compound, case, functional, remark, mean polar displacement of Ti along a [Å], mean polar displacement of Ti along b [Å], mean polar displacement of Ti along c [Å]
periodic (001) heterostructure of alternating CaTiO3 and CaHfO3 perovskite layers, "layer thicknesses of 1 and 1 cation planes, no external stress, P21 phase, pseudocubic a ≤ b", DFT-PBEsol, not checked against measurements, 0.096, 0.000, 0.000
rutile TiO2 with 2 Ti replaced by Sc and 1 oxygen vacancy in a supercell of 24 formula units, "energetically most favorable arrangement found, stress-free (P1), referred to the ideal rutile cell with a ≤ b", r2SCAN+rVV10, not checked against measurements; undoped rutile TiO2 comes out much too soft; includes local shifts around the defects, 0.001, 0.005, 0.004
perovskite CaTiO3 with 1 Bi for Ca and 1 Li for Ca in 8 formula units, "lowest arrangement found, stress-free, space group Pm, pseudocubic axes a ≤ b ≤ c", DFT-PBEsol, not checked against measurements; the perovskite cell's tilts and polarity may come from its cation order; includes local shifts around the defects, 0.000, 0.051, 0.111